Simulation summary

According to PBE, the (100) HfO2 surface (P42/nmc, tetragonal) (3.6 Å slab) (remark: doubtful: it includes the strain energy of another functional's geometry) has a surface energy γ of 0.84 J/m².
At the LDA level, the (010) NiCoGe2 surface (Pmc21, orthorhombic) (17.9 Å slab) shows a surface energy γ of 2.32 J/m².
According to PBE, the (11-20) Zn2CdTe3 surface (P3m1, trigonal) (6.7 Å slab) has a surface energy γ of 0.22 J/m².
According to PBEsol, the (010) surface of Pt2SSe3 (Cm) (7.4 Å film) has a surface energy γ of 1.19 J/m².
At the PET-OMat-S (machine-learned potential) level, the (11-20) InAgTe2 surface (R3m, rhombohedral) (9.3 Å slab) shows a surface energy γ of 0.16 J/m².
According to PBEsol, the (110) β-SrSi2 surface (10.9 Å slab) has a surface energy γ of 0.80 J/m².
According to PBE, the (110) TiHfSi4 surface (F222, orthorhombic) (4.3 Å slab) has a surface energy γ of 1.83 J/m².
According to r2SCAN, the (11-20) Y2MgC2 surface (P-6m2, hexagonal) (7.5 Å slab) (remark: doubtful: it includes the strain energy of another functional's geometry) has a surface energy γ of 1.28 J/m².
At the PBE level, the (110) NiCoFe2 surface (P4/mmm, tetragonal) (8.2 Å slab) shows a surface energy γ of 1.91 J/m².
At the PBE level, the (0001) α-Rh2O3 surface (9.3 Å slab) shows a surface energy γ of 1.19 J/m².
According to PBE, the (11-20) surface of ScInN2 (P3m1) (5.3 Å film) (remark: doubtful: it includes the strain energy of another functional's geometry) has a surface energy γ of 1.45 J/m².
According to PBE, the (11-20) Sc2InN3 surface (P3m1, trigonal) (3.4 Å slab) (remark: doubtful: it includes the strain energy of another functional's geometry) has a surface energy γ of 1.48 J/m².
According to SevenNet-l3i5 (machine-learned potential), the (110) FeCo2Si surface (Fm-3m, cubic) (7.8 Å slab) has a surface energy γ of 1.72 J/m².
According to PBE, the (100) surface of Li2CN2 (I4/mmm) (3.7 Å film) has a surface energy γ of 0.34 J/m².
At the MACE-MPA-0+D3(BJ) (machine-learned potential) level, the (11-20) AlGaInAs3 surface (P3m1, trigonal) (8.3 Å slab) shows a surface energy γ of 0.73 J/m².
At the r2SCAN level, the (010) AlCuNi surface (Cm, monoclinic) (4.1 Å slab) (remark: doubtful: it includes the strain energy of another functional's geometry) shows a surface energy γ of 2.01 J/m².
According to PBEsol, the (11-20) NaKI2 surface (R-3m, rhombohedral) (7.1 Å slab) has a surface energy γ of 0.20 J/m².
At the PBE level, the (110) B2 OsZr surface (11.6 Å slab) shows a surface energy γ of 2.35 J/m².
At the PW91 level, the (010) WZrSi surface (Ima2, orthorhombic) (9.4 Å slab) (remark: doubtful: it includes the strain energy of another functional's geometry) shows a surface energy γ of 2.73 J/m².
At the PBE level, the (11-20) AlYO3 surface (R-3c, rhombohedral) (10.6 Å slab) shows a surface energy γ of 1.22 J/m².
At the PBE+D3 level, the (110) rock-salt InN surface (8.2 Å slab) (remark: doubtful: it includes the strain energy of another functional's geometry) shows a surface energy γ of 1.86 J/m².
According to optB88-vdW, the (001) C54 TiGe2 surface (8.7 Å slab) (remark: doubtful: it includes the strain energy of another functional's geometry) has a surface energy γ of 1.56 J/m².
At the PBE+D3(BJ) level, the (010) GeSi2N4 surface (P21/m, monoclinic) (7.4 Å slab) (remark: doubtful: it includes the strain energy of another functional's geometry) shows a surface energy γ of 2.74 J/m².
According to LAK, the (110) CaSrTe2 surface (P4/mmm, tetragonal) (16.2 Å slab) (remark: doubtful: it includes the strain energy of another functional's geometry) has a surface energy γ of 0.32 J/m².